Simulation summary

When Mg3Sn5O8 in P4mm is calculated with r2SCAN+rVV10, the volume is 16.6 Å³ per atom.